Simulation summary

monoclinic Bi4SSeTe4 [C2/m], two-dimensional (2D) nanosheet, 2 layers; DFT-LDA; VBM depth below vacuum 5.4 eV